According to r2SCAN with HSE06 band edges, GdSi on BeTe(110) (remark: this method failed a lab check: a barrier's change between two contacts on one III–V crystal; this method failed a lab check: a barrier's change between two nitrides or other such compounds on Si or Ge; 4f levels left out) has an n-type Schottky barrier of 1.36 eV and a p-type Schottky barrier of 1.05 eV.

At the r2SCAN+rVV10 level, R3m InSe(0001) on Pnma SrGd2O4(001) shows an interfacial work of separation of 0.38 J m⁻², a minimum interfacial distance of 2.99 angstrom and a dipole potential step across the interface of 0.18 eV.

According to r2SCAN+rVV10 with dielectric-dependent hybrid r2SCAN band edges, cubic gallium arsenide (110)/cubic silicon(110) has a valence band step from Si to GaAs of 0.04 eV. Experiment gives the interface of Si with GaAs a valence band offset of 0.05 eV (Si's edge is the higher, Si overlayer on f substrate, photoemission).

According to r2SCAN+rVV10 with HSE06 band edges, Ni(001) on La2O3(0001) (A-type sesquioxide structure) has an n-type Schottky barrier of 1.77 eV.

According to r2SCAN+rVV10, the orthorhombic Pd₂B(101)/monoclinic Pd₅B₂(100) interface has an interfacial work of separation of 3.88 J m⁻² and a minimum interfacial distance of 2.24 angstrom.

According to r2SCAN, the ScNiSi/zinc oxide (0001̄) interface has an interface energy of -2.88 J m⁻².

According to r2SCAN+rVV10, C2/m NbSb2(001) on F-43m GaAs(100) has a minimum interfacial distance of 2.46 angstrom.

According to r2SCAN+rVV10 with HSE06 band edges, orthorhombic lanthanum scandate (100)/orthorhombic barium titanate (010) has a valence band step from BaTiO₃ to LaScO₃ of -0.07 eV and a conduction band step from BaTiO₃ to LaScO₃ of 2.26 eV.

According to r2SCAN+rVV10 with HSE06 band edges, tantalum nitride (101̄1) (P6̄m2) on top of monoclinic hexaindium heptasulfide (001) (remark: this method failed a lab check: a barrier's change between two metals on one substrate) has an n-type Schottky barrier of -0.05 eV and a p-type Schottky barrier of 0.75 eV.

At the r2SCAN+rVV10 level, the L21 Co₂FeAl(111)/rhombohedral RbDyO₂(0001) interface shows a minimum interfacial distance of 3.71 angstrom and a dipole potential step across the interface of 2.50 eV.

According to r2SCAN, In_Si substitutional impurity at the NiSi₂(110)∥Si(110) interface (impurity sheet density 1.59×10¹⁴ cm⁻²) (remark: an idealized interface; this method failed its lab check) has an energy difference ΔE for Si-site substitution in bulk-like Si, measured from the main interface site of 1.03 eV, an energy on the substitutional site in the fifth atomic layer of Si relative to the main interface site of 0.93 eV, a dopant energy on the Si lattice site in the third Si atomic layer from the interface, relative to the primary interface site of 0.76 eV, an energy change on moving the impurity from the main interface site to a substitutional site in the first silicon atomic layer of 0.02 eV, a site energy w.r.t. the main interface site (substituting for Si, 1st NiSi₂ atomic layer) of 0.00 eV and a substitutional impurity energy on the silicon site in the second atomic plane of NiSi₂, referenced to the principal interface site of 0.38 eV.

At the r2SCAN+rVV10 level, the rutile iridium oxide (100)/trirutile zinc antimonate (100) interface (remark: this method failed a lab check: work of separation) shows an interfacial work of separation of 3.87 J m⁻².

At the r2SCAN+rVV10 level, yttrium fluoride (010) covered by osmium(0001) shows a vertical distance across the interface of 2.19 angstrom.

At the HSE06 + SOC level, a gallium nitride/Al₀.₉₃₇₅In₀.₀₆₂₅N heterostructure grown on AlN(0001) shows a conduction band step from GaN to Al0.9375In0.0625N of 0.957 eV, a calculated bandgap of GaN of 3.325 eV and a calculated bandgap of Al0.9375In0.0625N of 4.974 eV.

At the r2SCAN+rVV10 with HSE06 band edges level, gallium(010)/monolayer h-BN shows an n-type Schottky barrier of 3.198 eV and a p-type Schottky barrier of 2.423 eV.

According to r2SCAN+rVV10 with HSE06 band edges, ruthenium(101̄0)/monolayer MoSSe (Se side down) (remark: this method failed a lab check: a barrier's change between two contacts, against spectra) has an n-type Schottky barrier of 0.933 eV and a p-type Schottky barrier of 1.014 eV.

At the r2SCAN+rVV10 level, the trigonal lanthanum oxide (0001)/indium monoselenide (0001) (P6₃/mmc) interface shows an interfacial work of separation of 0.42 J m⁻², a minimum interfacial distance of 3.36 angstrom and a dipole potential step across the interface of 0.06 eV.

At the r2SCAN+rVV10 level, I41/amd TiO2(112) on Ia-3 Ho2O3(100) shows an interfacial work of separation of 1.54 J m⁻², a minimum interfacial distance of 1.77 angstrom and a dipole potential step across the interface of 0.64 eV.

According to r2SCAN, Nb3Sb on 4H-SiC(000-1) has an interface energy of 1.58 J m⁻².

According to r2SCAN with HSE06 band edges, largely disordered BaNi deposited on a-HfO₂, with 7 interfacial O atoms per nm² (remark: a learned potential made the glass; doubtful) has a p-type Schottky barrier of 4.576 eV.

According to r2SCAN+rVV10 with HSE06 band edges, Im-3m W(110) on P4mm PbTiO3(100) (remark: this method failed a lab check: a barrier's change between two metals on one substrate) has an n-type Schottky barrier of 0.29 eV and a p-type Schottky barrier of 2.56 eV.

According to r2SCAN, amorphous Ta0.9Nb0.1O2.5 on GaN (remark: a learned potential made the glass) has a gate dielectric density of 6.322 g/cm3 and an electronic contribution to the insulator's dielectric constant of 3.926.

At the r2SCAN level, the titanium aluminide/zinc oxide (0001) interface shows an interface energy of -4.91 J m⁻².

At the HSE06 + SOC level, a Ga₀.₁₈₇₅Al₀.₈₁₂₅As/Ga₀.₆₈₇₅In₀.₃₁₂₅P heterostructure grown on GaAs(001) shows a conduction band step from Ga0.1875Al0.8125As to Ga0.6875In0.3125P of 0.042 eV, a valence band step from Ga0.6875In0.3125P to Ga0.1875Al0.8125As of -0.049 eV, a calculated bandgap of Ga0.1875Al0.8125As of 1.967 eV and a calculated bandgap of Ga0.6875In0.3125P of 1.960 eV.

According to r2SCAN+rVV10, the pyrite-type palladium diantimonide (100)/tetragonal lanthanum oxybromide (001) interface has a minimum interfacial distance of 3.31 angstrom and a dipole potential step across the interface of 0.08 eV.

At the r2SCAN level, the calcium digermanide/zinc oxide (0001̄) interface shows an interface energy of -3.03 J m⁻².

According to r2SCAN+rVV10, the rock-salt magnesium oxide (100)/fcc rhodium(100) interface (remark: this method missed its lab check) has an out-of-plane ε∞ of the film of 3.02.

At the a dielectric-dependent hybrid + SOC level, Sr0.5Pb0.5ZrO3/BaHf0.75Sn0.25O3 on LaScO3(001) shows a valence band step from BaHf₀.₇₅Sn₀.₂₅O₃ to Sr₀.₅Pb₀.₅ZrO₃ of 1.402 eV, a calculated bandgap of Sr₀.₅Pb₀.₅ZrO₃ of 4.166 eV and a calculated bandgap of BaHf₀.₇₅Sn₀.₂₅O₃ of 6.331 eV.

At the r2SCAN+rVV10 level, Fm-3m NiSi2(111) on P21/c NdPO4(010) (remark: this method failed a lab check: work of separation) shows an interfacial work of separation of 0.60 J m⁻².

According to r2SCAN+rVV10, Pt(111) on Nb2O5(111) (B-type pentoxide structure) (remark: this method failed a lab check: a work of adhesion's change between two substrates) has an interfacial work of separation of 0.99 J m⁻², a work of adhesion (lesser of the work of separation and twice the metal surface energy) of 0.99 J m⁻² and a wetting angle of 122 deg.

At the r2SCAN with HSE06 band edges level, the Ti₃Pt₅/zinc telluride (001) interface (remark: this method failed its lab check) shows an n-type Schottky barrier of 1.34 eV and a p-type Schottky barrier of 0.62 eV.

According to r2SCAN, Br in Co at 550 K has a free energy of grain boundary segregation of -1.515 eV, a segregation energy at the most favourable site of -1.572 eV and a ΔV per solute atom of 7.688 Å³.